{"compound": "ordered Hf0.5Zr0.5O2", "space_group": "Pc, #7", "system": "O-site F (FO), polar orthorhombic phase, Hf and Zr in alternate (001) planes, charge +1, on the O site with 2 Hf at 2.04 to 2.13 Å and 1 Zr at 2.17 Å", "method": "r2SCAN", "remark": "such values missed their lab check, which had only other elements; the frozen core may make Hf's shifts 10 to 20% too large", "ΔEB(Hf 4f) w.r.t. perfect bulk (initial-state approx., 1 atom, 2.1 Å from defect center) [eV]": 0.39, "ΔEB(Hf 4f) w.r.t. perfect bulk (initial-state approx., 1 atom, 2.3 Å from defect center) [eV]": 0.27}
{"compound": "m-hafnium dioxide", "system": "Cu interstitial (Cu_i), charge +1", "method": "r2SCAN", "remark": "such values missed their lab check, which had only other elements; the frozen core may make Hf's shifts 10 to 20% too large", "ΔEB(Hf 4f) w.r.t. perfect bulk (initial-state approx., 1 atom, 3.3 Å from defect center) [eV]": 0.30}